Calculated properties

formula & space group & theory & net spin moment [Bohr magnetons per atom] \\
\hline
layered perovskite Sr$_{2}$Nb$_{2}$O$_{7}$ & Cmc2$_{1}$ & r2SCANh & 0.0 \\
C1 Te1 Y2 & P6$_{3}$/mmc & HSE06 & 0.0 \\
Cu1 In1 S4 Zn2 & I$\bar{4}$ & r2SCAN & 0.0 \\
TlAgS & Pnma & r2SCAN+rVV10 & 0.0 \\